Calculated properties

gallium arsenide, magnesium on the gallium site paired with sulfur on the arsenic site by r²SCAN => minimum computed energy of the pair at 4.7 Å relative to the pair at its shortest separation (total charge 0) 0.60 eV